Simulation summary

Crystal  Symmetry  Case  Method  Remark  Surface energy [J/m2]
molybdenum disulphide(0001) surface  P6$_3$/mmc  -  r²SCAN+rVV10  -  0.2
K$_4$Au$_8$Ga(101) surface  C2/m  -  DFT (r2SCAN)  -  0.5
Sc$_5$Ni$_4$Si$_6$(123) surface  Immm  treated as non-magnetic  DFT (PBEsol)  -  1.9
ZnIn2GeN4  I-42m  (110) surface  r²SCAN+rVV10  -  1.9
Ag5TlIn7  Imm2  (011) surface  DFT (r2SCAN)  -  0.5
Ba6Sb3O2  I4/mmm  (001) surface  DFT (r2SCAN)  -  0.2
Ba$_4$Zr$_3$TiO$_{12}$(100) surface  Im-3m  -  r²SCAN+rVV10  -  1.3
NaNi(SO$_4$)F(100) surface  C2/c  -  r²SCAN+U  -  0.4
Ca$_3$Pt$_2$Cu(001) surface  Pnma  -  DFT (r2SCAN)  -  0.8
Hg$_2$SnSiAs$_4$(100) surface  I-4  -  r²SCAN+rVV10  -  0.7
KInSb  P63/mmc  (0001) surface  r²SCAN+rVV10  -  0.1
Cu$_2$InAlSeS$_3$(1-10) surface  P1  -  r²SCAN+rVV10  -  0.7
ScZrMnNi$_3$(02-21) surface  R3m  -  DFT (r2SCAN)  -  2.0
PrSc11Al12N24  Pm  (12-1) surface  DFT (r2SCAN)  -  1.7
SrPb7Zr4Ti4O24  Fmm2  (001) surface  DFT (r2SCAN)  may be polar  0.9
Zr$_2$CoCuGe$_2$(0001) surface  P3m1  treated as non-magnetic  r²SCAN+rVV10  -  2.1
Ag$_8$BiGa$_7$O$_{16}$(120) surface  P1  -  DFT (r2SCAN)  -  0.8
Ti2PdN  P63/mmc  (0001) surface  DFT (r2SCAN)  -  1.9
Ba$_4$ZnO(310) surface  Cmcm  -  DFT (r2SCAN)  -  0.3
KTlGeTe$_5$(211) surface  I4/mcm  -  r²SCAN+rVV10  -  0.4
Ti$_2$VO$_4$(011) surface  Fdd2  -  r²SCAN+U  -  1.5
ordered Mg$_{0.75}$Hg$_{0.25}$Se(210) surface  P-43m  -  r²SCAN+rVV10  -  0.7
AgPTe(211) surface  Pnma  -  DFT (r2SCAN)  perhaps lowered by a distortion  0.2
Ta3Al  Pm-3n  (310) surface  r²SCAN+rVV10  -  2.8